Calculated properties

Compound, Case, Functional, Remark, Result
"Si(100)-(2×1), with one H on each dimer atom", "reaction Si-H* + Si2Cl6 → Si-Si(SiCl3)Cl2* + HCl, 1.18 nm² cell", r2SCAN+rVV10, -, length of the new Si-Si bond in the product 2.34 Å
otherwise H-terminated 4H-SiC(000-1) with bilayer steps, "reaction SiCl2(g) → SiCl2* (addition to dangling bonds; one Si atom bonds to the bare site) at a bare Si atom at a step's edge, neighbouring Si site occupied by H, cell area 2.62 nm²", r2SCAN+rVV10, -, Si-Si internuclear distance across the new bond in the optimized product structure 2.44 angstrom
Si0.25Ge0.75(001) 2×1 surface with spectator H adatoms away from the reaction site, "reaction Si2H6(g) → SiH3* + SiH3* (dissociative adsorption) at the two atoms of one dimer (bare Si and bare Si), 2.51 nm² surface cell", r2SCAN+rVV10, one random arrangement of the alloy, "d(Si–Si) in the product, shorter of two new bonds 2.33 angstrom; larger of the two new Si–Si bond distances in the product structure 2.33 angstrom"
"H/Si0.5Ge0.5(100)-(2×1) (two H per dimer, one on each atom)", "reaction Si-H* + SiH3Me → Si-SiH2Me* + H2 (SiH3Me = methylsilane), 1.22 nm² supercell", r2SCAN+rVV10, one random arrangement of the alloy; other bonds change too, length of the new Si-Si bond in the product 2.34 Å
"clean Si(001)-2×1, with one As atom just under the site", "reaction SiH2Cl2(g) → SiHCl2* + H* (dissociative adsorption) at the two atoms of one dimer (bare Si and bare Si), 2.36 nm² cell", r2SCAN+rVV10, -, "Si-Si internuclear distance across the new bond in the optimized product structure 2.33 angstrom; H–Si distance for the bond formed in the reaction, in the product 1.49 angstrom"
adsorbate-free Si(001)-(2×1) with one Sn atom immediately below the reaction site, "reaction SiH3CH3(g) → SiH2CH3* + H* (dissociative adsorption) at the two atoms of one dimer (bare Si and bare Si), 2.36 nm² surface cell", r2SCAN+rVV10, -, "Si-Si internuclear distance across the new bond in the optimized product structure 2.34 angstrom; H–Si distance for the bond formed in the reaction, in the product 1.49 angstrom"